First-principles data

- Cd4SSe2Te (Pmm2): TASK directional harmonic mean hole mass ⟨1/mh*⟩⁻¹ 0.366 m_e
- Zn2Ca2SiGe (P-6m2, No. 187): DFT (PBEsol) in-plane ρ0 × λ (⊥ c) 67.74 10⁻¹⁶ Ω m², product of resistivity and electron mean free path along the c direction 75.86 10⁻¹⁶ Ω m², Poisson's ratio νH in the Hill approximation 0.190, longitudinal sound velocity vl (polycrystalline) 5.282 km s⁻¹, speed of sound (shear waves, polycrystal) 3.267 km s⁻¹, Debye temperature from elastic wave velocities 390.9 K